DFT results

| Compound | Space group | System | Method | Remark | Effective mass of electrons [m_e] |
|---|---|---|---|---|---|
| Zr3Pt2NiGe3 | P3m1 | +1% (11-20) biaxial strain, out-of-plane dimension fixed | HSE06 | doubtful | 0.90 |
| SrBi2O4 | C2/m | at a pressure of 2 GPa | LDA | - | 0.43 |
| Pd2SnS6 | C2/m | in the unit cell of Pd2GeS6 | r2SCAN+D3(BJ) | - | 0.67 |
| Si2CN4 | Aea2 | -1.5% biaxial strain in the (010) plane | WC | - | 0.93 |
| ilmenite-type ZnGeO3 | - | [1-100]–[0001] shear strain: +1.5% | LDA | - | 0.24 |
| ordered PbZnSe0.5Te1.5 | P3m1 | - | r2SCAN-L | - | 0.45 |
| NaScBi2O6 | R3 | - | r2SCAN | - | 0.51 |
| alpha-CaF2 | - | - | PBEsol | - | 0.55 |
| C2H10BN | P21/c | at 3 GPa | r2SCAN+rVV10 | - | 0.88 |
| ScGaAlN3 | P3m1 | - | LDA | - | 0.45 |
| ordered Sc0.5Al2.5BN4 | P3m1 | - | LAK | - | 0.93 |
| CsKInBi | R3m | - | LDA | - | 0.42 |
| BaSi7P10 | P1 | +1.6% (001) biaxial strain, out-of-plane dimension fixed | PBEsol | - | 0.35 |
| CaMgPH | R-3m | (0001) biaxial strain, ε = +2% | HLE17 | - | 0.57 |
| CBrAs | R3m | -1.5% (0001) biaxial strain, out-of-plane dimension fixed | HSE06+D3 | - | 1.13 |
| C11H24Cl6Al2Te2 | P-1 | - | r2SCAN+D3(BJ) | doubtful | 4.43 |
| BaAsTe2F | C2/m | - | HSE06+D3(BJ) | - | 0.06 |
| ZrTe2O6 | P-3m1 | - | r2SCAN+D3(BJ) | - | 0.85 |
| AgBiSiSe4 | P1 | - | vdW-DF2 | - | 0.59 |
| C7H5P | Pc | +1% axial strain in the [010] direction | HSE06+D3 | doubtful: the cell may not be fully relaxed | 2.17 |
| Sc2In2Al3N7 | Cm | -2.4% axial strain in the [010] direction | r2SCAN | - | 0.87 |
| Rb2TiWN4 | I-4 | (001) biaxial strain, ε = +1% | LAK | - | 0.58 |
| K4CuCl5 | R3m | - | PBEsol | - | 0.63 |
| ordered Zn0.5Cd0.5Te | R3m | - | PBEsol | - | 0.07 |